Q: What does r2SCAN+rVV10 give for Cs₂TlAs₇ (110) (P2₁2₁2₁, no. 19)?
A: The E_surf is 0.21 J/m².